Formula & Symmetry & Case & Method & Remark & E_surf [J m⁻²] \\
\hline
LaTaGe & P4/nmm & (100) surface, 4.0 Å film & BEEF-vdW & doubtful: it includes the strain energy of another functional's geometry & 1.51 \\
Mg3N2 & R-3c & (11-20) surface, 10.8 Å film & BEEF-vdW & doubtful: it includes the strain energy of another functional's geometry & 1.58 \\
BaGeAs & P-6m2 & (11-20) surface, 18.3 Å film & PBEsol & - & 0.36 \\
lanthanum nickel aluminum germanide (La2NiAl4Ge2) & I4/mmm & (101) slab, film 12.4 angstroms in thickness & PBEsol & - & 1.24 \\